Calculated properties

DFT (PBEsol) gives the (001) surface of GaAl2As3 (space group Immm) (5.6 Å film) a surface energy of 1.07 J/m2.

DFT (PBEsol) predicts that the Al<sub>2</sub>AsGaLa<sub>2</sub> (010) surface (space group Imm2) (8.7 Å thick) has a surface energy of 1.08 J/m2.

WC predicts that the ordered BaGe<sub>0.5</sub>Si<sub>0.5</sub> (010) surface (space group Amm2) (10.0 Å thick) (remark: doubtful: it includes the strain energy of another functional's geometry) has a surface energy of 0.82 J/m2.

MACE-MPA-0 (machine-learned potential) predicts that the (0001) surface of W3Mn (space group R-3m) (5.3 Å film) has a surface energy of 3.36 J/m2.

DFT (r2SCAN) predicts that the Cu<sub>5</sub>Ni<sub>2</sub> (100) surface (space group C2/m) (4.1 Å thick) has a surface energy of 2.01 J/m2.

PET-OMat-S (machine-learned potential) gives the CGeSi<sub>2</sub> (11-20) surface (space group R3m) (5.3 Å thick) a surface energy of 1.20 J/m2.

PET-OMAD-S (machine-learned potential) predicts that the N<sub>2</sub>OTi<sub>2</sub>Zr (110) surface (space group I4mm) (8.7 Å thick) has a surface energy of 1.04 J/m2.

PBE+D3(BJ) predicts that the (110) surface of zinc-blende GaAs (space group F-43m) (22.0 Å film) (remark: doubtful: it includes the strain energy of another functional's geometry) has a surface energy of 0.83 J/m2. When the (110) surface of GaAs (F-43m) is measured, the surface energy is 0.76 J/m² (single crystal, (110) face, double cantilever beam).

DFT (PBEsol) gives the (110) surface plane of Au (gold) (space group Fm-3m) (4.3 Å thick) a surface energy of 1.28 J/m2. In the lab, Au (fcc, Fm-3m) shows a mean surface energy of 1.4 J/m².

EAM (force field) predicts that the (11-20) surface of FeNiCu (space group P3m1) (6.2 Å film) has a surface energy of 1.81 J/m2.

SevenNet-l3i5 (machine-learned potential) gives the Mo<sub>2</sub>W (010) surface (space group C2/m) (6.6 Å thick) a surface energy of 2.62 J/m2.

PET-OMAD-S (machine-learned potential) predicts that the (110) surface plane of potarite (HgPd) (space group P4/mmm) (12.7 Å thick) has a surface energy of 0.98 J/m2.